First-principles data

1. Zn15Li2Na2 [R-3m, No. 166], (01-11) face: r2SCAN surface formation energy 0.86 J/m2